[r2SCAN+rVV10] bare Cu(111) surface, reaction imidazole → C3H3N2* + H* (by C-H scission), simulation cell cross-section 0.88 nm²: Bader charge of the reacting Cu atom at the transition state = 0.15 e, Bader charge of the reacting C atom at the transition state = 0.81 e, Bader charge of the reacting H atom at the transition state = -0.05 e